1. tetragonal Sr<sub>2</sub>ZrHfO<sub>6</sub> (P4/mmm): AM05 calculated minimum direct band gap 3.521 eV
2. tetragonal TlCuTiN<sub>2</sub> (P-4m2): PET-OMat-S (machine-learned potential) E<sub>form</sub> -0.32 eV atom⁻¹
3. orthorhombic WMo<sub>2</sub> (Fmmm), [001] axis strained uniaxially by +2%: PBEsol (remark: doubtful) strain-induced change in total energy 5.875 meV per atom
4. VS2, sheet, -1.2% biaxial strain in its plane: PBEsol (remark: doubtful) density of states within about 0.2 eV of the Fermi energy 0.746 states/eV per atom, spin polarization P close to the Fermi level -2.43 %, maximum local spin moment 0.106 Bohr magnetons
5. orthorhombic Ge<sub>2</sub>CO<sub>6</sub> (C222): HSE06 calculated band gap E<sub>g</sub> 5.17 eV
6. Sn3CO8 (P3m1): MACE-MPA-0 (machine-learned potential) E<sub>form</sub> -1.12 eV atom⁻¹
7. beta-Hg<sub>2</sub>MoO<sub>4</sub>, [001] axis strained uniaxially by +1.6%: r2SCAN+D3(BJ) calculated minimum direct band gap 2.131 eV
8. Ti2VS2Se4 (P3m1), +1.5% uniaxial strain along [1-100], other dimensions held: PBE+D3(BJ) total magnetic moment per atom 0.11 μB/atom
9. hexagonal ordered Zr<sub>0.5</sub>Ti<sub>0.5</sub>N (P-6m2), -1.5% isotropic strain within the (0001) plane: LDA density of states within about 0.2 eV of the Fermi energy 0.284 states/eV per atom, strain-induced change in total energy 9.616 meV per atom, average in-plane stress (tensile positive) -9.973 GPa
10. Pb2NbHfO6 (P4/mmm): SevenNet-l3i5 (machine-learned potential) (remark: without LO-TO splitting) top zone-centre optical mode 623 cm-1
11. Cs2HfPAs (Immm): PBE E<sub>form</sub> -0.23 eV atom⁻¹
12. tetragonal GeSn<sub>2</sub>N<sub>4</sub> (I-42d), pressurized to 4 GPa: PET-OMat-S (machine-learned potential) (remark: without LO-TO splitting) top zone-centre optical mode 756 cm-1
13. rhombohedral Ga<sub>3</sub>SbTe<sub>6</sub> (R3m): rev-vdW-DF2 density of states within about 0.2 eV of the Fermi energy 0.438 states/eV per atom
14. γ-CuCl: LDA directional harmonic mean hole mass ⟨1/m<sub>h</sub>*⟩⁻¹ 0.566 m₀ [measured: hole mass 1.8 m_e (single crystal)]
15. BaTi2SnO6 (P4/mmm), on the lattice of PbTi2SnO6: MACE-MPA-0 (machine-learned potential) lowest ω<sub>opt</sub>(Γ) (< 0 if imaginary) -163.2 cm-1
16. CuAu-I Ga<sub>0.5</sub>Al<sub>0.5</sub>As, biaxially strained by +2% in the (001) plane, cell otherwise fixed: PBE lowest ω<sub>opt</sub>(Γ) (< 0 if imaginary) 88.07 cm-1
17. tetragonal Hf<sub>2</sub>SnSiO<sub>8</sub> (I-4m2), -1% isotropic strain within the (100) plane: PBE (remark: doubtful) directional harmonic mean hole mass ⟨1/m<sub>h</sub>*⟩⁻¹ 3.836 m₀
18. zincblende AlP, biaxially strained by +1.6% in the (001) plane, cell otherwise fixed: PBE+D3(BJ) average electron effective mass 0.33 m₀
19. monoclinic In<sub>2</sub>AsAlN<sub>4</sub> (Pm): PBE (remark: doubtful: the gap is so narrow that the bands may be inverted) directional harmonic mean hole mass ⟨1/m<sub>h</sub>*⟩⁻¹ 0.717 m₀
20. tetragonal SrLaCuO<sub>4</sub> (I4mm): LDA cell volume per atom 12.5 Å³/atom
21. monoclinic W<sub>2</sub>Mo<sub>2</sub>Se<sub>7</sub>Te (Cm), +1.5% isotropic strain within the (100) plane: r2SCAN+rVV10 longest Se bond length in the first coordination shell 2.554 Å, (100) out-of-plane strain -0.714 %
22. CaCH2O3Cl (C2/m), +1% biaxial strain in the (001) plane: PBE calculated band gap E<sub>g</sub> 3.54 eV
23. orthorhombic B<sub>4</sub>N<sub>3</sub>As (Pmm2), -0.5% isotropic strain within the (100) plane: GFN1-xTB (tight binding) cell volume per atom 7.6 Å³/atom
24. tetragonal ordered Zn<sub>0.5</sub>Hg<sub>0.5</sub>S (P-4m2): PBEsol directional harmonic mean hole mass ⟨1/m<sub>h</sub>*⟩⁻¹ 0.152 m₀, Voigt–Reuss–Hill shear modulus 22.83 GPa, VRH Young's modulus 61.78 GPa, elastic modulus C<sub>11</sub> 105.9 GPa, elastic modulus C<sub>12</sub> 40.06 GPa